Simulation summary

| Formula | Symmetry | Theory | Remark | Energy of mixing from GaAl2PAs2 and GaAl2PSb2 in the Cm structure [meV/atom] |
|---|---|---|---|---|
| Al2GaPSbAs | P1, #1 | hybrid DFT (HSE06) | doubtful: it includes the strain energy of another functional's geometry | 10.57 |